Calculated properties

At the HISS level, a (1 1 0) slab of tetragonal TaRu5Si4 (P4/mmm) (d_slab = 8.2 Å) shows an electronic DOS in a window of about ±0.2 eV centered on the Fermi energy of 0.246 states/eV per atom.
At the HISS+SOC level, a (100)-oriented film of LaPtAuSi2 (~11 Å thick, indexed on the ordered crystal's axes, outermost Au replaced by Pd) shows an electronic DOS in a window of about ±0.2 eV centered on the Fermi energy of 0.335 states/eV per atom.
According to vdW-DF2, a (1 0 0) slab of orthorhombic Ba4ZnO (Cmcm) (d_slab = 10.2 Å) has an electronic DOS in a window of about ±0.2 eV centered on the Fermi energy of 0.619 states/eV per atom.
At the HSE03 level, a (11-20) slab of rhombohedral BaSrPdAl (R3m) (d_slab = 8.8 Å) shows an electronic DOS in a window of about ±0.2 eV centered on the Fermi energy of 0.875 states/eV per atom.
At the HSE06 level, tetragonal SrScAs (I4/mmm) shows an electronic DOS in a window of about ±0.2 eV centered on the Fermi energy of 0.803 states/eV per atom.
According to r²SCAN, La4Zn2O (I4/mmm) has an electronic DOS in a window of about ±0.2 eV centered on the Fermi energy of 0.438 states/eV per atom.
According to mBEEF, a (0 1 0) slab of monoclinic CaAg3Ga3 (P2_1/m) (d_slab = 10.9 Å) has an electronic DOS in a window of about ±0.2 eV centered on the Fermi energy of 0.401 states/eV per atom.
According to PBEsol, a (0001)-oriented film of Ni2AgIn2 (~10 Å thick, indexed on the ordered crystal's axes, outermost In replaced by Pd) has an electronic DOS in a window of about ±0.2 eV centered on the Fermi energy of 0.598 states/eV per atom.
At the HSE06 level, the (100) surface of Np (P4/nmm) (4.6 Å film) shows an electronic DOS in a window of about ±0.2 eV centered on the Fermi energy of 1.425 states/eV per atom.
According to PBEsol, a (10-10)-oriented film of Mn3Ga (about 9 Å thick, with indium in place of the outermost gallium) (remark: doubtful) has an electronic DOS in a window of about ±0.2 eV centered on the Fermi energy of 1.033 states/eV per atom, an electron spin polarization in an energy window around E_F of -23.44 % and a maximum site-projected spin moment of 2.193 Bohr magnetons.
According to PBEsol, a (1 1 0) slab of tetragonal ZrW2MoN2 (P4mm) (d_slab = 4.3 Å) (remark: doubtful) has an electronic DOS in a window of about ±0.2 eV centered on the Fermi energy of 0.889 states/eV per atom.
According to r2SCAN+rVV10, a (1 1 0) slab of tetragonal Ru4Rh5 (I4/mmm) (d_slab = 11.3 Å) has an electronic DOS in a window of about ±0.2 eV centered on the Fermi energy of 1.253 states/eV per atom.
At the rMS-RPBEl level, a (1 1 0) slab of tetragonal Rh4Co5 (I4/mmm) (d_slab = 10.8 Å) shows an electronic DOS in a window of about ±0.2 eV centered on the Fermi energy of 1.116 states/eV per atom, an electron spin polarization in an energy window around E_F of -23.23 % and a maximum site-projected spin moment of 2.005 Bohr magnetons.
At the SCAN+rVV10 level, the (100) surface of Ti2TaGe2 (P4/mbm) (13.5 Å film) shows an electronic DOS in a window of about ±0.2 eV centered on the Fermi energy of 0.719 states/eV per atom.
According to HSE06, hexagonal Sc3PtGa2Al3 (P-62m) has an electronic DOS in a window of about ±0.2 eV centered on the Fermi energy of 0.194 states/eV per atom.
According to r2SCAN+SOC, hexagonal Ti2NSb (P6_3/mmc) has an electronic DOS in a window of about ±0.2 eV centered on the Fermi energy of 0.484 states/eV per atom.